Calculations on an O atom (bonded to 1 In and 3 Zn; 3.89 Å from the defect) at interstitial H (charge -1; as a hydroxyl; nearest metals Zn at 2.2 Å, Zn at 2.4 Å, Zn at 2.4 Å, In at 2.6 Å and Zn at 2.7 Å) in amorphous indium-zinc oxide (1:3 In:Zn) with HSE06 on r2SCAN geometries (remark: such values missed their lab check; a learned potential made the glass; it may ionize in a larger cell; metals trap two of the electrons, and in HSE06 such forms are almost never as stable as charge +1; includes a lasting rearrangement of the glass) yield an electric quadrupole coupling constant C_Q of the O-17 nucleus of -3.62 MHz.
With optB88-vdW//r2SCAN+rVV10, we obtain for the reaction aniline → C6H6N* + H* (by C-H scission) on clean (001) surface of C54-type TiSi$_{2}$ (supercell area of 1.57 nm²) (remark: r2SCAN+rVV10 missed its lab check on barriers; the slab has a lower form) an E$_{TS}$ relative to the separated reactants of -0.29 eV.
With r2SCAN on HSE06 geometries, we obtain for interstitial Os in Si (charge -1, spin 1/2, about D2d symmetry, nucleus: Si with 4 Si at 2.35 to 2.36 Å, 4.48 Å from the atom with the most spin, mean of 4 alike) an atomic spin population (Voronoi partitioning) of 0.002 electrons.
With rev-vdW-DF2, we obtain for dissociation of adsorbed SiBr$_{2}$Cl into SiBrCl* and Br* on Si-terminated t-WSi$_{2}$(112) (tetragonal) (remark: not checked against measurements) a reaction energy relative to isolated adsorbed species, without coadsorbate interactions of -0.47 eV.
With HSE06, we obtain for interstitial H near the interface of amorphous Al2O3 on amorphous InGaZnO4 (0.8 Å into the amorphous InGaZnO4 from interface 1, bonded to 1 O at charge +1, bonded to 1 Ga + 1 Zn at charge -1) (remark: one site in one model; one charge is only metastable; this method missed its lab check) a (+1/-1) charge transition level above the VBM of amorphous InGaZnO$_{4}$ of 4.02 eV, an energy from the +1/-1 transition level up to the amorphous InGaZnO$_{4}$ CBM of -1.40 eV, a (+1/-1) charge transition level above the VBM of amorphous Al$_{2}$O$_{3}$ of 3.63 eV and an energy from the +1/-1 transition level up to the amorphous Al$_{2}$O$_{3}$ CBM of 1.81 eV.
Calculations on Mg-substituted polar orthorhombic ZrO$_{2}$ with Mg on 3.12% of cation sites and 1.56% of the O sites vacant to compensate it (fully relaxed at zero stress, one Zr$_{31}$MgO$_{63}$ special quasirandom structure, uniform switching path that exchanges the polar and spacer layers) with r2SCAN+rVV10 yield an anion switching displacement relative to the cations (mean) of 0.546 Å and an effective anion charge averaged over the switching path of -1.97 e.
Calculations on interstitial F in Dy2O3 [Ia-3] with r²SCAN (remark: a lower state may be missing) yield a number of unpaired spins in charge state 0 of 1 and a number of unpaired spins in charge state -1 of 0.0.
Calculations on an isolated pair of neutral Br and Zr atoms (lowest electronic state found, head-on collision, by centre-of-mass energy) with scalar-relativistic ωB97M-V (remark: not checked against measurements) yield a r$_{min}$ at 1 eV of 1.870 Å, a r$_{min}$ at 3 eV of 1.803 Å, a r$_{min}$ at 10 eV of 1.651 Å, a r$_{min}$ at 30 eV of 1.437 Å, a r$_{min}$ at 100 eV of 1.149 Å and a r$_{min}$ at 300 eV of 0.879 Å.
With PBEsol ΔSCF on HSE06 geometries, we obtain for a Ga atom (bonded to 4 O at 1.83 to 1.87 Å; 5.4 Å into the β-Ga2O3 from the interface) in a stack of amorphous SiO$_{2}$ film on a β-Ga$_{2}$O$_{3}$(010) substrate (remark: atoms' shifts narrowly missed their lab check; one small model of the interface) a ΔBE of Ga 2p (reference: mean line inside β-Ga$_{2}$O$_{3}$) of -0.06 eV, an initial-state part of the Ga 2p shift (relative to the mean line inside the β-Ga2O3) of -0.06 eV and a final-state (screening) part of the Ga 2p shift (relative to the mean line inside the β-Ga2O3) of 0.00 eV.
With r²SCAN, we obtain for O$_{2}$Zr [P4$_{2}$/nmc] (tetragonal structure, in tension along [001], other stresses relaxed) an E (small strain) of 285 GPa.
Calculations on the reaction [C2H5S]* + Ru(tmm)(CO)3 → [C2H5S]Ru(tmm)(CO)2* + CO (Ru(tmm)(CO)3 = tricarbonyl(trimethylenemethane)ruthenium) at a full inhibitor layer of ethanethiol (bound by EtSH → C2H5S* + ½ H2; 6.3 per nm²) on bare ruthenium(0001) (supercell area of 1.57 nm²) with r2SCAN+rVV10 (remark: not checked against measurements; from a constrained structure, not a true saddle) yield an E$_{TS}$ relative to the separated reactants of 4.82 eV and a surface reaction barrier starting from the adsorbed state of 5.25 eV.
Calculations on the TMGa precursor adsorbed on a bare (100)-oriented TiN substrate (adsorbed without dissociation, 0.86/nm²) with vdW-DF2 (remark: the same calculation in r2SCAN+rVV10 missed its lab check) yield an E$_{slab}$+ads − E$_{slab}$ − E$_{ads}$,free of -0.80 eV.
Calculations on gaseous IrH2F⁻ (doublet, anion of: fluorodihydridoiridium) with ωB97X-D3(BJ) yield an Ir–H distance (center to ligand) of 1.568 Å, an interatomic distance d(Ir-F) of 2.017 Å, a minimum bond angle θ(F–Ir–H) of 144 °, a maximum F-Ir-H angle of 145 ° and an angle between two Ir–H bonds of 67 °.
With optB88-vdW//rev-vdW-DF2, we obtain for PF(ads) → F(ads) + P(ads) on δ-Ni$_{2}$Si(100) (Ni-terminated, cell axes b < a < c) (remark: not checked against measurements; the surface itself rearranges) a reaction energy relative to isolated adsorbed species, without coadsorbate interactions of -0.62 eV.
With ωB97M-V//ωB97X-D3(BJ), we obtain for the gas-phase ion-pair formation e⁻ + HfCpCl → HfCl⁺ + Cp⁻ + e⁻ (remark: not checked against measurements; a ground state's spin is unsure; spin-contaminated) a 0 K thermochemical limit for the reaction of 9.83 eV.
Calculations on Gd on a lattice site in diamond (C) (defects of charge -1, ignoring scattering from mobile carriers) with PBEsol (partly with r2SCAN force constants) + T-matrix and Boltzmann transport (remark: the same calculation in r2SCAN missed its lab check on dopants that give free carriers; from a small supercell, whose images affect the defect strongly) yield a critical defect concentration for a 10% drop in κ$_{L}$ at room temperature of 5.4e+17 cm⁻³ and a critical defect concentration for a 50% drop in κ$_{L}$ at room temperature of 1.3e+19 cm⁻³.